{"formula": "tetragonal La5YIn2 intermetallic", "sg": "I4/mmm", "xc": "DFT (PBEsol)", "D_calc [g cm⁻³]": 6.97, "D(EF) [per eV per atom]": 1.35}
{"formula": "monoclinic NbO2(ClO2)", "sg": "P21", "xc": "r2SCAN meta-GGA", "electronic dielectric constant": 4.54}
{"formula": "monoclinic CuF2", "xc": "HSE06 hybrid DFT", "calculated direct band gap [eV]": 4.86}
{"formula": "PbHf2O5", "sg": "Amm2", "xc": "HSE06 hybrid DFT", "formation enthalpy [eV/atom]": -2.92}
{"formula": "tetragonal tin sulfide SnS2", "sg": "I-42d", "case": "temperature: 600, doping: 20", "xc": "r2SCAN meta-GGA", "conductivity effective mass at an electron concentration of 10²⁰ cm⁻³ and 600 K [m₀]": 0.50, "Nv*K* for electrons (n = 10²⁰ cm⁻³, T = 600 K)": 0.7, "best-axis power factor S²σ at optimal electron doping at 600 K for a relaxation time of 10 fs [μW/(cm K²)]": 6.2, "hole m*_cond at p = 10²⁰ cm⁻³ and 600 K [m₀]": 2.37, "complexity factor (p-type, 10²⁰ carriers/cm³, 600 K)": 2.8, "maximum p-type power factor along the best axis at 600 K (τ = 10 fs) [μW/(cm K²)]": 47.6}
{"formula": "monoclinic Rb2Tl2GeO4", "sg": "P21/c", "xc": "r²SCAN+rVV10", "formation enthalpy [eV/atom]": -1.48}
{"formula": "triclinic calcium arsenide CaAs3", "sg": "P-1", "xc": "r2SCAN meta-GGA", "D_calc [g cm⁻³]": 4.69, "energy above the convex hull of competing phases [meV per atom]": -27, "energy of cohesion [eV/atom]": 3.35, "D(EF) [per eV per atom]": 0.02, "observed": "density = 4.78 g/cm³ (CaP3 type, X-ray density, X-ray diffraction)"}
{"formula": "rhombohedral KBa(BH4)2", "sg": "R-3m", "xc": "r²SCAN+rVV10", "formation enthalpy [eV/atom]": -0.44}
{"formula": "trigonal Sm2ONCl", "sg": "P3m1", "xc": "r2SCAN meta-GGA", "formation enthalpy [eV/atom]": -2.74}
{"formula": "Sr4As2BrCl", "sg": "P2/m", "xc": "HSE06 hybrid DFT", "calculated direct band gap [eV]": 2.01}
{"formula": "monoclinic potassium sodium gold arsenide K3NaAu2As2", "sg": "P21/m", "xc": "r²SCAN with spin-orbit coupling", "bandgap computed using r2SCAN with SOC [eV]": 0.95}
{"formula": "NaBa3S3Br", "sg": "R3m", "xc": "HSE06 hybrid DFT", "calculated energy gap [eV]": 3.10}
{"formula": "trigonal BiScO2S", "sg": "P3m1", "xc": "r2SCAN meta-GGA", "static dielectric constant ε0": 34.6}
{"formula": "PbFCl-type ZrOS", "xc": "r²SCAN with independent particles and r²SCAN's gap", "electronic contribution to the relative permittivity at the independent-particle level": 9.31, "difference in optical absorption threshold between polarizations [eV]": 0.36}
{"formula": "Cs3Sn2Br7", "sg": "I4/mmm", "xc": "r²SCAN+rVV10", "remark": "without LO-TO splitting", "highest optical phonon frequency at Γ [cm^-1]": 149}
{"formula": "tetragonal barium samarium tantalum oxide Ba2SmTaO6", "sg": "I4/m", "xc": "r2SCAN meta-GGA", "V/N [Å³ per atom]": 15.6}
{"formula": "triclinic Cs2Pb2Si4O11", "sg": "P1", "xc": "r2SCAN meta-GGA", "net magnetization [μ_B/atom]": 0.00}
{"formula": "hexagonal BaGaO(BO3)", "sg": "P-6", "xc": "r2SCAN meta-GGA", "net magnetization [μ_B/atom]": 0.00}
{"formula": "rhombohedral calcium protactinium phosphide CaPaP2", "sg": "R-3m", "xc": "r2SCAN meta-GGA", "rms Fermi velocity [10⁵ m/s]": 1.80}
{"formula": "rhombohedral Ca3GeTe4", "sg": "R3m", "xc": "r²SCAN+rVV10", "formation enthalpy [eV/atom]": -1.44}
{"formula": "monoclinic lithium beryllium nitride LiBeN", "sg": "P21/c", "xc": "HSE06 hybrid DFT", "calculated energy gap [eV]": 3.95}
{"formula": "orthorhombic In2IBr", "sg": "Amm2", "xc": "r²SCAN+rVV10", "maximum eigenvalue of the hole effective-mass tensor [m₀]": 1.28, "separation ΔE between the top valence band and the next lower band at the hole band edge [eV]": 1.44, "minimum energy separation to the next conduction band for states near the CBM [eV]": 1.12, "minimum VB1–VB2 splitting over states near the VBM [eV]": 1.20}
{"formula": "orthorhombic MgHCl", "sg": "Pnma", "xc": "r2SCAN meta-GGA", "V/N [Å³ per atom]": 17.0}
{"formula": "orthorhombic molybdenum iron phosphide MoFeP", "sg": "Pnma", "xc": "HSE06 hybrid DFT", "calculated energy gap [eV]": 0.00}
{"formula": "K2Hg7", "sg": "P-3m1", "xc": "r2SCAN meta-GGA", "V/N [Å³ per atom]": 29.4}
{"formula": "trigonal Ba(BF4)F", "sg": "P3", "xc": "r²SCAN+rVV10", "frequency of the lowest Γ-point optical mode [cm^-1]": 38, "maximum zone-center phonon frequency with LO-TO splitting [cm^-1]": 1161}
{"formula": "orthorhombic scandium molybdenum arsenide ScMoAs", "sg": "Pnma", "xc": "r2SCAN meta-GGA", "formation enthalpy [eV/atom]": -0.82}
{"formula": "monoclinic Li2TeO3", "sg": "C2/c", "xc": "r²SCAN+rVV10", "D_calc [g cm⁻³]": 3.99, "energy above the convex hull of competing phases [meV per atom]": -25, "energy of cohesion [eV/atom]": 4.18}
{"formula": "Rb2YInF6", "sg": "Fm-3m", "xc": "r²SCAN+rVV10", "formation enthalpy [eV/atom]": -3.27}
{"formula": "monoclinic Be2(BO3)(ClO2)", "sg": "C2", "xc": "r²SCAN+rVV10", "D_calc [g cm⁻³]": 2.46, "energy of cohesion [eV/atom]": 5.32}
{"formula": "LaBiMgO3(TeO3)", "sg": "R3", "xc": "r2SCAN meta-GGA", "calculated direct band gap [eV]": 3.81}
{"formula": "K2TiO3", "sg": "Cmcm", "case": "gap: G0W0", "xc": "the Bethe-Salpeter equation (on r²SCAN's bands)", "Bethe-Salpeter binding energy Eb of the first singlet exciton [eV]": 1.643, "energy of the first bright exciton relative to the lowest singlet exciton [meV]": 15, "energy difference ΔE between the first non-dark singlet state and the lowest singlet state [meV]": 15, "total oscillator strength density of the lowest-lying bright exciton [per nm³]": 0.59, "first bright exciton's oscillator strength in its most strongly absorbed polarisation [per nm³]": 1.8, "ΔEST [meV]": 63.2}